DFT results

crystal; system; functional; length of the newly formed Ge-Si bond in the product [Å]; length of the newly formed H-Si bond in the product [Å]
otherwise Cl-covered Si(001)-2×1; reaction GeH4(g) → GeH3* + H* (dissociative adsorption) at the two atoms of one dimer (bare Si and bare Si), 2.36 nm² cell; r2SCAN+rVV10; 2.40; 1.49